Calculated properties

crystal, symmetry, observed, method, shear modulus G [GPa], Young's modulus of elasticity [GPa]
Hg2InSbTe2, P3m1, -, r2SCAN+rVV10, 13, 34
LiMn₅Te₆, P3̄1m, -, r2SCAN meta-GGA, 16, 43
Cu₅AuSnGe, Pmm2, -, r2SCAN meta-GGA, 37, 100
TiNb₂MoAs₄, Pm, -, r2SCAN meta-GGA, 83, 208
Bi₂Se₃ (bismuth selenide), Fddd, "Bi2Se3 (R-3m): Young's modulus = 110.2 GPa (Se-deficient, Bi-rich, c-axis-oriented film on InP(111), nanoindentation)", r2SCAN+rVV10, 19, 47
MnCr₂O₆, P4₂/mnm, -, r2SCAN+U, 116, 301
Al₂Mo₄O₉, C2/m, -, r2SCAN+U, 64, 170
Ir2CoSb, I4/mmm, -, r2SCAN meta-GGA, 93, 246
V₁₂Cu₃Ga₄AlN₄, P1, -, r2SCAN meta-GGA, 138, 343
Cu3ZnSi4O12, Pmn21, -, r2SCAN+U, 32, 76
La₁₀Co₇Ga₃, Pmc2₁, -, r2SCAN meta-GGA, 12, 33
ThMn₂Al₂, I4/mmm, -, r2SCAN meta-GGA, 49, 124